Simulation summary

formula & symmetry & case & functional & remark & result & experimental value \\
\hline
Pb2Cd2SSe3 & Pm & - & rev-vdW-DF2 & - & S-wave velocity of the polycrystalline material 1.820 km s⁻¹; elastic-constant Debye temperature T$_D$ 204.3 K & - \\
cubic CdNiRhSc & F$\bar{4}$3m & - & r²SCAN & without LO-TO splitting & highest Γ-point phonon frequency 225 cm^-1 & - \\
hexagonal IrCsSe$_2$ & P6$_3$/mmc & - & r²SCAN & without LO-TO splitting & highest Γ-point phonon frequency 214 cm^-1 & - \\
tetragonal Cu$_3$Ag$_2$Ta & P4mm & pressurized to 16 GPa & PET-MAD-S 1.6 (machine-learned potential) & - & volume 13.1 Å^3/atom & - \\
δ-GaSe & - & ε_[11$\bar{2}$0] = +2%, uniaxial & rVV10 & without LO-TO splitting & highest Γ-point phonon frequency 285 cm^-1 & unstrained GaSe (ε, P-6m2): highest zone-centre phonon = 308 cm⁻¹ (298 K, A1' mode, Raman) \\
orthorhombic PdSr$_3$Ba$_2$ & Immm & (001) plane strained biaxially by -2.4%, remaining dimensions unchanged & PET-OMAD-S (machine-learned potential) & - & lowest zone-center optical phonon frequency (negative if imaginary) 26.05 cm^-1 & - \\
ZrCoZn & Imma & - & PBEsol+SOC & - & DOS near E$_F$ (about ±0.2 eV) 1.098 states/eV per atom & - \\
trigonal Al$_4$YMg & P$\bar{3}$m1 & - & PBEsol & - & E$_f$ -0.28 eV per atom & - \\
tetragonal Ga$_3$Ru$_2$ & I4/mmm & - & OFR2 & - & volume 13.6 Å^3/atom & - \\
BaMgS2O8 & R-3 & - & PBEsol & without LO-TO splitting & highest Γ-point phonon frequency 1142 cm^-1 & - \\
rhombohedral Sn$_2$ZnCoO$_6$ & R3 & - & BEEF-vdW & - & E$_f$ -1.39 eV per atom & - \\
CsRb2I3 & P-3m1 & - & rSCAN & - & electron effective mass 0.35 m0 & - \\
MoMnFeAl & P4mm & - & LDA & - & volume 12.0 Å^3/atom & - \\
orthorhombic Be$_3$CdS$_3$Se & Pmm2 & ε_[100] = +3%, uniaxial & MACE-MPA-0 (machine-learned potential) & - & volume 18.1 Å^3/atom & - \\
cubic Rh$_3$IrTi$_4$Sb$_4$ & P$\bar{4}$3m & - & r²SCAN & - & E$_f$ -0.95 eV per atom & - \\
Y2Ga2AlN5 & R3m & - & HSE06 & - & E$_f$ -0.90 eV per atom & - \\
IrAg2CuAl4 & P3m1 & - & SevenNet-0 (machine-learned potential) & - & volume 16.0 Å^3/atom & - \\
orthorhombic PbCsBr$_3$ & Cmcm & - & r²SCAN+SOC & - & E$_f$ -1.55 eV per atom & - \\
monoclinic NbYSe$_4$ & C2/c & - & PBEsol & without LO-TO splitting & highest Γ-point phonon frequency 276 cm^-1 & - \\
monoclinic Si$_2$GeSn & Cm & - & PET-OMAD-S (machine-learned potential) & without LO-TO splitting & highest Γ-point phonon frequency 425 cm^-1 & - \\
LiAlI4 & I-4 & - & HSE06 & - & volume 43.5 Å^3/atom & - \\
hexagonal ZrBe$_5$ & P6/mmm & - & rMS-RPBEl & - & theoretical bandgap energy 0.00 eV & - \\
rhombohedral C$_3$GeSi$_6$ & R3m & - & PET-OMat-S (machine-learned potential) & - & lowest zone-center optical phonon frequency (negative if imaginary) 92.72 cm^-1 & - \\
cubic Al$_3$GaAs$_4$ & P$\bar{4}$3m & under biaxial strain of +3% in the (001) plane & r²SCAN & - & density 3.972 g/cm^3; avg. NN distance r$_{NN}$ 2.482 Å; shortest Ga–X distance (X in the first shell) 2.490 Å; d$_{max}$ from Ga to its first coordination shell 2.490 Å; ε$_⊥$ (normal to the (001) plane) -2.869 % & - \\
orthorhombic Ga$_2$SSe$_2$ & Imm2 & (001) plane strained biaxially by +2%, remaining dimensions unchanged & PET-OMat-S (machine-learned potential) & - & elastic strain energy 4.717 meV per atom; mean in-plane stress σ$_∥$ (positive = tensile) 1.418 GPa & - \\
tetragonal ZnCo$_3$ & P4/mmm & - & PBEsol & - & lowest zone-center optical phonon frequency (negative if imaginary) 143.6 cm^-1 & - \\
tetragonal AlLaGe & I4$_1$md & - & optB86b-vdW & - & DOS near E$_F$ (about ±0.2 eV) 0.240 states/eV per atom & - \\
trigonal Te & P3$_1$21 & - & HSE06 & - & a 4.670 Å; length of lattice vector c 5.803 Å; density 5.801 g/cm^3; avg. NN distance r$_{NN}$ 2.794 Å; shortest Te–X distance (X in the first shell) 2.794 Å; d$_{max}$ from Te to its first coordination shell 2.794 Å & a = 4.46, c = 5.93 Å (A8), density = 6.25 g/cm³ (metallic, 293 K) \\
rhombohedral B$_3$N$_2$P & R32 & - & rev-vdW-DF2 & without LO-TO splitting & highest Γ-point phonon frequency 1227 cm^-1 & - \\
tetragonal Ag$_5$Rh & P4/mmm & - & HSEsol & without LO-TO splitting & highest Γ-point phonon frequency 190 cm^-1 & - \\
cubic Ni$_7$Co & Fm$\bar{3}$m & - & EAM (force field) & - & polycrystalline P-wave velocity 5.702 km s⁻¹; S-wave velocity of the polycrystalline material 3.043 km s⁻¹; elastic-constant Debye temperature T$_D$ 456.0 K & - \\
monoclinic Ag$_2$Sb$_2$O$_7$ & C2/m & - & N12 & doubtful: it relaxed to a cell whose proportions differ from the given one's by over 8% & DOS near E$_F$ (about ±0.4 eV) 0.342 states/eV per atom & - \\